Crystal, Space group, System, Method, Result
Zn2TiSnO6, R3, "+1.5% uniaxial strain along [0001], other dimensions held", PBEsol, energy relative to the unstrained structure 1.735 meV/atom; applied uniaxial stress (σ > 0 for tension) 3.876 GPa
ordered Sb₂S₁.₅Te₁.₅, "C2/m, no. 12", +2.4% uniaxial strain along [001], LDA, energy relative to the unstrained structure 2.828 meV/atom; applied uniaxial stress (σ > 0 for tension) 1.352 GPa
Ti₂TaBa₃O₉, "Cmmm, no. 65", -1% uniaxial strain along [001], PBEsol, energy relative to the unstrained structure 1.192 meV/atom; applied uniaxial stress (σ > 0 for tension) -2.994 GPa
WS₂, -, "2D form, +2% biaxial strain in its plane", PBEsol, energy relative to the unstrained structure 12.36 meV/atom; mean normal membrane stress (tension positive) 3.369 N/m